1. Ca2Ta2O7 (P-1): PBEsol lowest optical phonon at the zone centre (negative if imaginary) 62.34 cm⁻¹, mean electronic relative permittivity 3.572, long-wavelength refractive index (mean over directions) 1.890
2. rhombohedral GeSSc2Te3 (R3m, rhombohedral), +0.5% equibiaxial strain in (0001): r2SCAN+rVV10 lowest optical phonon at the zone centre (negative if imaginary) 35.34 cm⁻¹
3. β-Ga2Se3 (Cc), +1.6% biaxial strain in the (001) plane, other dimensions held: PBEsol lowest optical phonon at the zone centre (negative if imaginary) 50.73 cm⁻¹
4. YInSc2Te2 (P4mm): HSE06 lowest optical phonon at the zone centre (negative if imaginary) 38.25 cm⁻¹
5. orthorhombic Rb3CuI2 (rubidium copper iodide) (Immm, orthorhombic): r2SCAN lowest optical phonon at the zone centre (negative if imaginary) 36.07 cm⁻¹
6. tetragonal BHg2LiSe4 (I-4, tetragonal), +3% (001) biaxial strain, out-of-plane dimension fixed: HSE06 lowest optical phonon at the zone centre (negative if imaginary) 32.01 cm⁻¹
7. trigonal CaAl2C2 (calcium aluminum carbide) (P-3m1, trigonal): PBEsol lowest optical phonon at the zone centre (negative if imaginary) 201.6 cm⁻¹
8. WC-type zirconium monotelluride, +1.6% equibiaxial strain in (10-10): PET-OMat-S (machine-learned potential) lowest optical phonon at the zone centre (negative if imaginary) 195.1 cm⁻¹
9. hexagonal AsBGaN (P-6m2, hexagonal), -2% equibiaxial strain in (0001): rev-vdW-DF2 lowest optical phonon at the zone centre (negative if imaginary) -88.87 cm⁻¹
10. trigonal TlMgBiBr6 (thallium magnesium bismuth bromide) (P312, trigonal): PBEsol lowest optical phonon at the zone centre (negative if imaginary) 20.27 cm⁻¹, mean electronic relative permittivity 4.354, long-wavelength refractive index (mean over directions) 2.087
11. orthorhombic Ti5Mo3 intermetallic (Pmm2, orthorhombic): EAM (force field) lowest optical phonon at the zone centre (negative if imaginary) 96.12 cm⁻¹
12. tetragonal As2CuGa3Se2 (P-4m2, tetragonal): HSE06 lowest optical phonon at the zone centre (negative if imaginary) 58.47 cm⁻¹
13. rhombohedral LaLuS2 (lanthanum lutetium sulfide) (R-3m, rhombohedral): r2SCAN lowest optical phonon at the zone centre (negative if imaginary) 86.22 cm⁻¹, resistivity from phonons at 300 K (in the basal plane) 19.88 μΩ cm, resistivity from phonons at 300 K (along c) 23.26 μΩ cm, electron-phonon coupling constant λ 0.399, electrons' mean free path at 300 K 7.463 nm
14. monoclinic Rb2AuCuSe2 (rubidium gold copper selenide) (C2/m, monoclinic), uniaxial strain ε = +1% along [001]: PBEsol lowest optical phonon at the zone centre (negative if imaginary) 23.67 cm⁻¹, mean electronic relative permittivity 5.055, long-wavelength refractive index (mean over directions) 2.248
15. monoclinic BiC2O3 (C2/m, monoclinic), -1.6% equibiaxial strain in (100): MACE-MPA-0+D3(BJ) (machine-learned potential) lowest optical phonon at the zone centre (negative if imaginary) 50.38 cm⁻¹
16. tetragonal TiO2 (titanium(IV) oxide) (I4/mmm, tetragonal): PBEsol lowest optical phonon at the zone centre (negative if imaginary) 22.59 cm⁻¹
17. tetragonal F5Fr2NbO (I4mm, tetragonal), uniaxial strain ε = -1.5% along [100]: r2SCAN lowest optical phonon at the zone centre (negative if imaginary) 39.99 cm⁻¹, mean electronic relative permittivity 2.238, long-wavelength refractive index (mean over directions) 1.496
18. beta-gallium monosulfide: HSE06+D3 lowest optical phonon at the zone centre (negative if imaginary) 24.42 cm⁻¹
19. CaAgZnSi2 (I-4m2), +3% biaxial strain in the (001) plane, other dimensions held: r2SCAN lowest optical phonon at the zone centre (negative if imaginary) 72.91 cm⁻¹
20. tetragonal YCuZnAl2 intermetallic (I4mm, tetragonal): r2SCAN lowest optical phonon at the zone centre (negative if imaginary) 122.6 cm⁻¹
21. tetragonal TiSe2 (titanium(IV) selenide) (P42/mnm, tetragonal): HISS lowest optical phonon at the zone centre (negative if imaginary) 22.40 cm⁻¹
22. cubic Ba3MgO (barium magnesium oxide) (Pm-3m, cubic), -2% equibiaxial strain in (001): LDA lowest optical phonon at the zone centre (negative if imaginary) 37.09 cm⁻¹
23. monoclinic AsNbPTa (Pc, monoclinic): SevenNet-l3i5 (machine-learned potential) lowest optical phonon at the zone centre (negative if imaginary) 94.52 cm⁻¹
24. rhombohedral SrHfO3 (strontium hafnium oxide) (R-3c, rhombohedral): PBEsol lowest optical phonon at the zone centre (negative if imaginary) -41.44 cm⁻¹, mean electronic relative permittivity 4.473, long-wavelength refractive index (mean over directions) 2.115, birefringence (extraordinary less ordinary index) -0.031
25. orthorhombic Na2PtS2 (sodium platinum sulfide) (Immm, orthorhombic): HSE06 lowest optical phonon at the zone centre (negative if imaginary) 83.47 cm⁻¹
26. orthorhombic AtBr3 (Cmc21, orthorhombic): rev-vdW-DF2 lowest optical phonon at the zone centre (negative if imaginary) 29.41 cm⁻¹
27. rhombohedral Cl2HK (R-3m, rhombohedral): PBEsol lowest optical phonon at the zone centre (negative if imaginary) 84.45 cm⁻¹, mean electronic relative permittivity 2.152, long-wavelength refractive index (mean over directions) 1.467, birefringence (extraordinary less ordinary index) 0.190
28. trigonal Rb2LiIrBr6 (rubidium lithium iridium bromide) (P-3m1, trigonal): PBEsol lowest optical phonon at the zone centre (negative if imaginary) 22.92 cm⁻¹, mean electronic relative permittivity 3.607, long-wavelength refractive index (mean over directions) 1.899, birefringence (extraordinary less ordinary index) -0.021
29. tetragonal IrNiSn4 intermetallic (P4/mmm, tetragonal): HISS lowest optical phonon at the zone centre (negative if imaginary) 84.86 cm⁻¹
30. orthorhombic Pt5Cd intermetallic (Cmmm, orthorhombic): PET-OMAD-S (machine-learned potential) lowest optical phonon at the zone centre (negative if imaginary) 92.79 cm⁻¹
31. cubic NdIr2 intermetallic (Fd-3m, cubic): MACE-MPA-0 (machine-learned potential) lowest optical phonon at the zone centre (negative if imaginary) 75.07 cm⁻¹
32. tetragonal Ga2SiTe (I-42d, tetragonal), uniaxial strain ε = +1% along [001]: r2SCAN lowest optical phonon at the zone centre (negative if imaginary) 65.38 cm⁻¹, mean electronic relative permittivity 12.33, long-wavelength refractive index (mean over directions) 3.511